{"formula": "the gas-phase dissociation GaF3(PMe3) → GaF3 + PMe3", "xc": "ωB97M-V//ωB97X-D3(BJ)", "remark": "not checked against measurements", "bond dissociation energy (BDE) at 0 K [eV]": 1.65}
{"formula": "gas-phase dissociation Si(OH)(OEt) → Si(OEt) + OH", "xc": "B2GP-PLYP-D3(BJ)//ωB97X-D3(BJ)", "remark": "not checked against measurements", "bond dissociation energy (BDE) at 0 K [eV]": 5.27}
{"formula": "CH2FCHF → CH2F + CHF (gas phase)", "case": "parent molecule: 1,2-difluoroethyl radical", "xc": "CCSD(T)//ωB97X-D3(BJ)", "remark": "not checked against measurements", "bond dissociation energy (BDE) at 0 K [eV]": 3.69}
{"formula": "gas-phase ReOCl fragmenting into ReCl and atomic oxygen", "xc": "ωB97M-V//ωB97X-D3(BJ)", "remark": "not checked against measurements; a ground state's spin is unsure", "bond dissociation energy (BDE) at 0 K [eV]": 6.39}
{"formula": "gas-phase dissociation SeEt2 → SeEt + C2H5", "xc": "CCSD(T)//ωB97X-D3(BJ)", "remark": "not checked against measurements", "bond dissociation energy (BDE) at 0 K [eV]": 2.62}
{"formula": "gas-phase dissociation TiCpCl → TiCl + Cp", "xc": "PBE0-D3(BJ)//ωB97X-D3(BJ)", "remark": "not checked against measurements", "bond dissociation energy (BDE) at 0 K [eV]": 4.52}
{"formula": "the gas-phase dissociation Nb(NH2)5 → Nb(NH2)4 + NH2", "xc": "ωB97M-V//ωB97X-D3(BJ)", "remark": "not checked against measurements", "bond dissociation energy (BDE) at 0 K [eV]": 2.69}
{"formula": "gas-phase dissociation Nb(NtBu)F3 → Nb(NtBu)F2 + F", "xc": "r2SCAN-D4//ωB97X-D3(BJ)", "remark": "not checked against measurements", "bond dissociation energy (BDE) at 0 K [eV]": 6.25}
{"formula": "gas-phase dissociation CoCl2(SMe2) → CoCl2 + Me2S", "xc": "B2GP-PLYP-D3(BJ)//ωB97X-D3(BJ)", "remark": "not checked against measurements", "bond dissociation energy (BDE) at 0 K [eV]": 1.02}
{"formula": "gas-phase TaOBr2 fragmenting into TaBr2 and atomic oxygen", "xc": "r2SCAN-D4//ωB97X-D3(BJ)", "remark": "not checked against measurements; a ground state's spin is unsure", "bond dissociation energy (BDE) at 0 K [eV]": 8.26}
{"formula": "the gas-phase dissociation Ru(chd)(CO) → Ru(CO) + chd", "case": "chd: 1,3-cyclohexadiene", "xc": "r2SCAN-D4//ωB97X-D3(BJ)", "remark": "not checked against measurements", "bond dissociation energy (BDE) at 0 K [eV]": 2.72}
{"formula": "gas-phase dissociation V(NEtMe) → V + NEtMe", "xc": "PBE0-D3(BJ)//ωB97X-D3(BJ)", "remark": "not checked against measurements; a ground state's spin is unsure", "bond dissociation energy (BDE) at 0 K [eV]": 3.27}